First-principles data

crystal; symmetry; case; functional; remark; result
amorphous gallium-zinc oxide (1:5 Ga:Zn); -; "Zn atom (neighbours O at 1.89, 1.97 and 2.04 Å; nearest metal Ga at 2.61 Å; 2.54 Å from the defect) at an O vacancy holding one H (charge 0; as H on metal; the missing O was bonded to 2 Ga and 1 Zn; nearest metals Ga at 1.9 Å, Ga at 2.0 Å, Ga at 2.5 Å, Zn at 2.5 Å and Zn at 3.1 Å)"; DFT-r2SCAN; "a learned potential made the glass; this form is never the stable one in HSE06"; "integrated s spin density within the atom's PAW sphere 0.023 electrons; l = 1 projected spin population in the atom's PAW augmentation sphere 0.025 electrons; d contribution to the atomic spin moment inside the PAW sphere 0.037 electrons"
amorphous In-Ga-Zn oxide (In:Ga:Zn = 1:2:1); -; "O atom (bonded to 2 In and 1 Ga; 1.69 Å from the defect) at interstitial H (charge +1; as a hydroxyl; nearest metals Zn at 2.4 Å, Ga at 2.4 Å, In at 2.4 Å, Ga at 2.8 Å and In at 2.8 Å)"; DFT-r2SCAN; "such values missed their lab check; a learned potential made the glass"; "oxygen-17 quadrupolar coupling C_Q 4.60 MHz; EFG asymmetry parameter η 0.37"
Si (001) (2×1 phase, H-capped elsewhere); -; band of the C-H stretch of CH bonded to C and Si (2 modes per cell) at the reacting site after the step C2H2(g) → C2H2* (at the two atoms of one dimer (bare Si and bare Si)), 2.4 nm² cell; r²SCAN+rVV10; the product may have lower forms; "harmonic frequency ω of the band's lowest-frequency mode 3087 1/cm; highest harmonic frequency in the band 3110 1/cm"
amorphous indium-gallium oxide (1:1 In:Ga); -; Ga atom (bonded to 5 O at 1.84 to 2.14 Å), defect-free, quenched sample 4; r²SCAN with semicore states; "such values missed their lab check; a learned potential made the glass"; ⁷¹Ga quadrupole coupling C_Q (eQV_zz/h) -13.5 MHz
Si dangling bond backed by two C and one N near the nitrided SiO2/4H-SiC(11-20) interface; -; 0.6 Å into the 4H-SiC from interface 1, total charge 0, reaction: Si-H + H′2 → Si-H′ + HH′; RPBE; "one path at one site in one model; an end point may not be fully relaxed; the same calculation in HSE06 missed its lab check"; "EIS − [E(neutral passivated site) + E(H2, gas)] 0.88 eV; transition-state energy ETS referenced to the isolated neutral passivated dangling bond and H2(g) 2.84 eV; energy of the final configuration relative to an isolated uncharged passivated centre and one H2 molecule in vacuum 1.18 eV"
clean (111) surface of Rh; -; "reaction SiH2Cl* → SiH2* + Cl* (further dissociation; following SiH2Cl2 → SiH2Cl* + Cl*; the grafted Si is bonded to three Rh of the surface), 0.99 nm² cell"; r²SCAN+rVV10; "not checked against measurements; r2SCAN+rVV10's magnetism here may be an artefact"; "activation energy from the start of the reaction path 0.08 eV; ΔE‡_rev 0.61 eV"
reaction CN* → C* + N* on Si-terminated tetragonal WSi2(112); -; -; harmonic transition-state theory on r²SCAN+rVV10//rev-vdW-DF2; "the same calculation in rev-vdW-DF2 missed its lab check on barriers; a much lower path may exist"; "log10 kf(200 °C) in s⁻¹ -10.9; log10 kf(300 °C) in s⁻¹ -7.0; log10 kf(400 °C) in s⁻¹ -4.3"
layered hexagonal (held flat) AlN with Gd on 33.3% of the cation sites; -; clamped to the wurtzite phase's (0001) plane at 0% biaxial strain, one quasi-random Al32Gd16N48 cell; DFT (LDA); not checked against measurements; energy above the wurtzite film 356.2 meV per formula unit
aqueous-phase reaction between HCl and GeH2(GeH3)2 forming GeHCl(GeH3)2 and H2; -; undissociated molecules at 1 mol/L in pure water, no explicit solvent; ωB97M-V/C-PCM//B3LYP-D4; checked against only a few measurements; reaction free energy at 25 °C -46.5 kJ mol⁻¹
4H-carborundum; -; tantalum interstitial defect, net spin 1 μB at charge +2 and 0 μB at charge +1; r²SCAN + one-dimensional multiphonon theory with HSE06 coupling; "from an extrapolated curve; other routes probably dominate; such values missed their lab check badly, and real capture can be far faster"; direct non-radiative multiphonon capture cross-section for holes at 300 K, defect initially in charge state +1 1.1e-22 cm²
wurtzite gallium(III) nitride; -; complex formed by magnesium at the gallium position and a nitrogen vacancy, charge +1, spin 1/2, about Cs symmetry, nucleus: N with 4 Ga at 1.90 to 1.97 Å, 1.9 Å from the atom with the most spin, mean of 2 alike; DFT-HSE06; this charge is never the stable one; local p-channel spin population (PAW-sphere projection) 0.020 electrons
non-crystalline Al2O3 carrying 7.2 OH per nm² of surface; -; Mg atom (bonded to 2 C, and to 4 O of the surface) of intact adsorbed MgCp2, coverage 0.90 per nm²; PBEsol ΔSCF on r²SCAN+rVV10 geometries; "not checked against measurements; one small patch, and a learned potential made the glass; the surface is metastable, as it has a lower form; partly dissociated, with a bond stretched by over 18%; a bond of the surface opens"; core-level Mg 2p3/2 binding-energy shift (relative to Mg bonded to 10 C in gaseous MgCp2) -1.28 eV
indium gallium zinc oxide; P2/m; iridium at the gallium position, with its cations ordered, net spin 1 μB at charge +3 and 0 μB at charge +2; DFT-r2SCAN; "one charge would lose its carrier to a band; this method missed its lab check"; "(3+/2+) thermodynamic transition level above the valence band edge -0.45 eV; (3+/2+) thermodynamic transition level below the conduction band edge 2.25 eV"
TiN(111) with a complete O monolayer at the would-be N positions and 1/3 ML of H bound to O; -; "O atom (in ClMoO2; bonded to Mo; accepting an H bond from O; one of 2 alike) of the adsorbed product of the step O-H* + MoO2Cl2 → O-MoO2Cl* + HCl, coverage 1.08 per nm²"; RPBE ΔSCF on r²SCAN+rVV10 geometries; "its lab check passed, but had no case like this; an idealized termination; the product may have lower forms"; binding energy of the O 1s photoemission line (zero at the Fermi level, calibrated using one measured line) 530.39 eV
gaseous Ga(NEtMe); -; -; ωB97M-V//PBE0-D3(BJ); -; ground-state 2S+1 1
amorphous InGaZnO_x (In/Ga/Zn molar ratio 1/3/6); -; "O atom (neighbours Ga at 1.83 Å (which has 4 O), Zn at 2.05 Å (4 O), Zn at 2.20 Å (4 O), In at 2.24 Å (5 O); 3.28 Å from the defect) at an O vacancy (charge +2; the missing O was bonded to 1 Ga and 3 Zn; nearest metals Zn at 2.1 Å, Zn at 2.4 Å, Ga at 2.5 Å, Ga at 2.9 Å and Zn at 3.2 Å), 1 eV broadening, energy scale calibrated to ZnO's measured peak"; LAK with a full core hole on r²SCAN geometries; "such values missed their lab check; a learned potential made the glass; the structure isn't a minimum in HSE06; includes a lasting rearrangement of the glass"; "oxygen K-edge XAS onset (0.25 Mb cross-section threshold) 532.01 eV; centre of gravity of the oxygen K-edge X-ray absorption spectrum over 528–548 eV 538.27 eV; E_peak (O K-edge XAS, peak 1 of 2) 533.5 eV; absorption peak position E_peak at the O K edge (peak 2 of 2) 536.5 eV"
gas-phase dissociative electron attachment e⁻ + TaCl4(SMe) → TaCl4 + SMe⁻; -; -; r²SCAN-D4//ωB97X-D3(BJ); not checked against measurements; thermodynamic threshold energy at 0 K 1.10 eV
solid Rh(C15H27Si)(C6H10) (C15H27Si has SMILES Cc1c(C)c([Si](C)(C)C(C)(C)C)[c-](C)c1C, C6H10 has SMILES C=C(C)C(=C)C); -; molecular crystal, space group P-1, 2 formula units per primitive cell; PBE0-D4//rev-vdW-DF2; the same calculation in rev-vdW-DF2 missed its lab check on differences between like compounds; "sublimation energy at 0 K without ZPE 107.2 kJ mol⁻¹; sublimation enthalpy at 298 K from the static energy with a −2RT correction 102.2 kJ mol⁻¹; D4 vdW part of the vibrationless sublimation energy 126.6 kJ mol⁻¹"
Si3N4 (amorphous, surface NH2: 4.3 nm⁻², surface NH: 4.3 nm⁻²); -; etch step (*N)3Si(NH2) + HF(g) + H2O(g) → (*N)2SiF(NH2) + *NH + H2O(g) (HF breaking the Si-N back bond, with H2O as the proton's relay), at the Si that starts bonded to N at 1.72, N at 1.75, N at 1.77 and N at 1.77 Å, whose 1.77 Å bond breaks, 1.16 nm² cell; HSE06-D3(BJ)//r²SCAN+rVV10 with a CCSD(T) cluster correction; "r2SCAN+rVV10 missed its lab check on barriers; a lower path may exist; its edge-sharing tetrahedra may be unusually reactive; one patch of a glass that a learned potential made; one site of one small amorphous model; the surface is metastable, as it has a lower form"; "barrier height ΔE‡ above the adsorbed pre-reaction complex 1.72 eV; barrier height relative to the separated reactants 0.57 eV; backward barrier from the surface-bound products 2.06 eV"
gaseous CH2SiMe3; -; name: trimethylsilylmethyl radical; B2GP-PLYP-D3(BJ)//ωB97X-D3(BJ); -; EA (adiabatic) 0.79 eV
amorphous indium-gallium oxide (3:1 In:Ga); -; "O atom (of a hydroxyl; neighbours In at 2.15 Å (which has 6 O), In at 2.27 Å (5 O); H at 0.967 Å; 0.97 Å from the defect) at interstitial H (charge -1; as a hydroxyl; nearest metals In at 2.5 Å, In at 2.7 Å, In at 2.7 Å, In at 2.7 Å and In at 2.8 Å)"; HSE06 ΔSCF on r²SCAN geometries; "a learned potential made the glass; it may ionize in a larger cell; metals trap two of the electrons, and in HSE06 such forms are almost never as stable as charge +1; without the cell's charged background, about 0.2 eV higher per unit of positive charge"; O 1s BE shift vs. mean O BE of the defect-free film 0.46 eV
clean TiN(100) slab versus an a-Si3N4 slab with mixed termination (4.3 NH2 + 4.3 NH per nm²); -; "initial uptake of (1-ethyl-1,4-cyclohexadiene)(ethylbenzene)ruthenium after the inhibitor 3-hexyne (100 Pa; a layer with a one-molecule gap in each cell wherever it stays), precursor at 10 Pa"; transition-state theory on optB88-vdW//r²SCAN+rVV10 (no better than guessing on published processes); "r2SCAN+rVV10 missed its lab check on sticking probabilities; first steps on ideal surfaces, not a film's selectivity; one patch of a glass that a learned potential made; the limits are for a further step that takes 1 s or no time; the slab has a lower form; this approach missed its lab check on selectivity; uptake on Si3N4 is rough; uptake on TiN(100) is rough"; "log₁₀ of uptake rate on TiN(100) over Si3N4 (lower limit, 150 °C) -5.9; log₁₀ of uptake rate on TiN(100) over Si3N4 (lower limit, 250 °C) -4.5; log₁₀ of uptake rate on TiN(100) over Si3N4 (lower limit, 350 °C) -3.6; upper limit of the common logarithm of the ratio of the uptake rate on the (100) surface of TiN to that on Si3N4 at 150 °C 0.7; upper limit of the common logarithm of the ratio of the uptake rate on the (100) surface of TiN to that on Si3N4 at 250 °C -0.7; upper limit of the common logarithm of the ratio of the uptake rate on the (100) surface of TiN to that on Si3N4 at 350 °C -1.4"
oxidation of Si(GeH3)2(OH)–GeH3 (SiGe model cluster) at the Si–Ge bond by CH3COOOH(aq); -; 3 further explicit waters, etchant at 1 mol/L, multistep oxidation; ωB97M-V/SMD//B3LYP-D4; "this method missed its lab check; ωB97M-V's barriers for Ge and SiGe are far above those from measured etch rates"; "Gibbs free energy of activation ΔG‡ at 25 °C for the greatest climb from the reactants or any previously reached minimum 87.9 kJ mol⁻¹; log10 k (Eyring, per bond, k in s⁻¹, 25 °C, 1 M etchant) -2.6; log10 of the bimolecular Eyring rate constant per bond (L mol⁻¹ s⁻¹, 25 °C, dilute limit) -2.6"
hexagonal boron nitride; -; carbon at the boron position, at the measured lattice, charge 0, spin 1/2, about C3v symmetry, nucleus: B with 3 N at 1.44 to 1.45 Å, 2.49 Å from the atom with the most spin, mean of 6 alike; PBEsol on HSE06 geometries; -; "isotropic ¹¹B hyperfine coupling constant 1.23 MHz; A_dip(¹¹B) (A∥ = A_iso + 2A_dip) 2.05 MHz; ¹¹B quadrupolar coupling constant CQ 3.16 MHz; Voronoi atomic spin population ρ 0.035 electrons"
gaseous ZnCl(acac); -; acac: acetylacetonato; PBE0-D3(BJ); -; "dipole moment μ 6.05 D; ε_HOMO -7.41 eV; computed frontier orbital energy gap 5.54 eV; ZPE 299.7 kJ mol⁻¹; standard molar entropy at 298 K 429 J/(mol K); harmonic wavenumber of the strongest infrared band 1645 1/cm"
two-atom system of uncharged Hf and Ir in free space; -; lowest electronic state found, spin-unrestricted; scalar-relativistic r²SCAN; -; "number of spin-up minus spin-down electrons with the atoms 0.45 Å apart 1; number of spin-up minus spin-down electrons with the atoms 0.5 Å apart 1; number of spin-up minus spin-down electrons with the atoms 0.7 Å apart 3; number of spin-up minus spin-down electrons with the atoms 0.8 Å apart 3; number of spin-up minus spin-down electrons with the atoms 0.9 Å apart 3; number of spin-up minus spin-down electrons with the atoms 1 Å apart 1"
monoclinic hafnium dioxide; P21/c; carbon at the oxygen position, on the O site with 3 Hf neighbours at a mean 2.08 Å, net spin 1 μB at charge +1 and 0 μB at charge 0, in a metastable form at charge 0; r²SCAN + one-dimensional multiphonon theory with HSE06 coupling; "it has rearranged away from the named sites; one charge is never the lowest (negative U); the carrier changes its orbital on the way; the host also self-traps holes; from an extrapolated curve; such values missed their lab check badly, and real capture can be far faster"; direct non-radiative multiphonon capture cross-section for holes at 300 K, defect initially in charge state 0 1e-20 cm²
Al interstitial in a-Si4O5N2; -; charge +1, Fermi level at mid-gap, mean over cells' lowest sites; PBEsol on r²SCAN geometries; "not checked against measurements; a learned potential made the glass"; "solution energy relative to bulk Al 0.09 eV; solution energy with a gas-phase Al atom as reference -3.72 eV"
gaseous InCl3(AsH3); -; name: (arsine)trichloroindium; ωB97M-V//ωB97X-D3(BJ); -; energy change of the anion on relaxation from the neutral geometry (anion consists of weakly bound fragments) -1.53 eV
molybdenum monophosphide; P-6m2; self-supporting film (orientation (10-10), thickness 0.84 nm), 6 atomic layers, unlike faces with the top one P-terminated, with 9.7 N atoms/nm² adsorbed in an ordered layer on the top face, 300 K, current along [1-210]; PBEsol + non-self-consistent spin-orbit coupling on rescaled r²SCAN geometries; not checked against measurements; "ballistic conductance per unit width 5.52 G₀/nm; G_ballistic/A 0.512 ×10¹⁵ S/m²; conductance per unit cross section relative to bulk in the ballistic limit 0.816; CRTA conductivity divided by the bulk value at identical τ 0.651; ballistic conductance ratio G/G_clean (same crystallographic direction) 0.699"
gas-phase ion-pair formation e⁻ + SiMe2(NC4H8) → SiMe2⁻ + NC4H8⁺ (rearranged) + e⁻; -; ligand: pyrrolidino; B2GP-PLYP-D3(BJ)//ωB97X-D3(BJ); not checked against measurements; thermodynamic threshold energy at 0 K 7.73 eV
CrF + F⁻ channel of DEA to gaseous CrF2; -; -; r²SCAN-D4//ωB97X-D3(BJ); not checked against measurements; thermodynamic threshold energy at 0 K 1.82 eV